When Hf4NiGe (I422) is calculated with r2SCAN, the hyperbolic window width is 0.00 eV and the interband ε2 averaged over 800–2500 nm is 49.

When Mg₂Co₃Ga (P6₃/mmc, #194) is calculated with r2SCAN, the hyperbolic window width is 0.00 eV and the interband ε2 averaged over 800–2500 nm is 56.

When Pd₅ZnAl₆ (P2/m, #10) is calculated with r2SCAN, the hyperbolic window width is 0.00 eV and the interband ε2 averaged over 800–2500 nm is 18.

We ran r2SCAN on BaNi₂In (P6₃/mmc, #194) and found that its hyperbolic window width is 0.05 eV and its interband ε2 averaged over 800–2500 nm is 16.

When CuAu₈Ga₂ (C2/m, #12) is calculated with r2SCAN, the hyperbolic window width is 0.00 eV and the interband ε2 averaged over 800–2500 nm is 39.

When BaLaPd₄In₂ (P6̄m2, #187) is calculated with r2SCAN, the hyperbolic window width is 0.00 eV and the interband ε2 averaged over 800–2500 nm is 26.

When La₂Pt₆GeB (I4mm, #107) is calculated with r2SCAN, the hyperbolic window width is 0.00 eV and the interband ε2 averaged over 800–2500 nm is 29.

We ran r2SCAN on RhGa₆ (C2/c, #15) and found that its hyperbolic window width is 0.00 eV and its interband ε2 averaged over 800–2500 nm is 64.

We ran r2SCAN+rVV10 on La₅PtSb₂ (Pbam, #55) and found that its hyperbolic window width is 0.00 eV and its interband ε2 averaged over 800–2500 nm is 38.

We ran r2SCAN on MgCu₉Sb₂ (R3̄m, #166) and found that its hyperbolic window width is 0.00 eV and its interband ε2 averaged over 800–2500 nm is 69.

We ran r2SCAN on BaPd₅Sb₂ (Immm, #71) and found that its hyperbolic window width is 0.00 eV and its interband ε2 averaged over 800–2500 nm is 28.

We ran r2SCAN on LiCa₂Pt₄Si₃ (P4̄m2, #115) and found that its hyperbolic window width is 0.00 eV and its interband ε2 averaged over 800–2500 nm is 36.

We ran r2SCAN on Pt₂MnAl (P4/mmm, #123) and found that its hyperbolic window width is 0.00 eV and its interband ε2 averaged over 800–2500 nm is 41.

We ran r2SCAN on CaPt₂Zn₃ (Cmcm, #63) and found that its hyperbolic window width is 0.00 eV and its interband ε2 averaged over 800–2500 nm is 39.

We ran r2SCAN on Pt₄Si (I4/m, #87) and found that its hyperbolic window width is 0.00 eV and its interband ε2 averaged over 800–2500 nm is 37.

When La₃Pt₂Al₄ (C2/m, #12) is calculated with r2SCAN, the hyperbolic window width is 0.00 eV and the interband ε2 averaged over 800–2500 nm is 40.

When CaRhIn₄ (Pmma, #51) is calculated with r2SCAN, the hyperbolic window width is 0.00 eV and the interband ε2 averaged over 800–2500 nm is 27.

We ran r2SCAN on LaNiRhGa₂ (P4/nmm, #129) and found that its hyperbolic window width is 0.00 eV and its interband ε2 averaged over 800–2500 nm is 43.

We ran r2SCAN on YMgGa₄ (Immm, #71) and found that its hyperbolic window width is 0.00 eV and its interband ε2 averaged over 800–2500 nm is 39.

When Ta₂Nb₅Mo (I4/mmm, #139) is calculated with r2SCAN, the hyperbolic window width is 0.00 eV and the interband ε2 averaged over 800–2500 nm is 22.

When Mg₃In₄Sn (C2/m, #12) is calculated with r2SCAN, the hyperbolic window width is 0.00 eV and the interband ε2 averaged over 800–2500 nm is 67.

When La₃Rh₄Si₄ (Immm, #71) is calculated with r2SCAN, the hyperbolic window width is 0.00 eV and the interband ε2 averaged over 800–2500 nm is 41.

When Ag₅Br₆ (C2/m, #12) is calculated with r2SCAN+rVV10, the hyperbolic window width is 1.02 eV and the interband ε2 averaged over 800–2500 nm is 2.6.

We ran r2SCAN on Rh₃PtGe₂ (Pmc2₁, #26) and found that its hyperbolic window width is 0.00 eV and its interband ε2 averaged over 800–2500 nm is 43.